DD-PBE0 on HSE06 geometries predicts that a S-on-Si substitution (S_{Si}) in 4H-carborundum (4H, Si(k) site, q = -1, S = 1/2, approx. Cs symmetry) has a net spin on all the C atoms of 0.65 electrons, a net spin on all the S atoms of 0.14 electrons and a net spin on all the Si atoms of 0.21 electrons.